Computed values

## a bilayer of α-In2Se3-type Al2Se3 (fourfold side down) on α-In2Se3-type Al2Se3 (fourfold side up) sliding from AcBbA BcCaB to AcBbA CaAbC stacking, sites lettered from the bottom, anions in capitals
r2SCAN+rVV10 results
remark: not checked against measurements; a change to the β form may be easier than sliding
sliding energy barrier: 13.12 meV per unit cell
barrier height per unit area along the sliding path: 1.079 meV/Å^2